DFT results

At the r2SCAN meta-GGA level, C2 Hf1 V2 (space group Immm) shows a density of states N(E) averaged over approximately EF ± 0.2 eV of 0.334 states/eV per atom.
At the PBEsol+DMFT level, Li2 Nb1 O4 Ta1 (space group P-6m2) (superlattice, 1/1 stacking) shows a largest long-lived d-shell local moment in the paramagnetic state of 0.000 Bohr magnetons and a maximum short-time (τ = 0) d-shell moment of 1.510 Bohr magnetons.